Formula  Symmetry  Method  Resistivity times mean free path along worst axis [×10⁻¹⁶ Ω m²]
Zn3GaAl3  P63/m  r2SCAN  7.47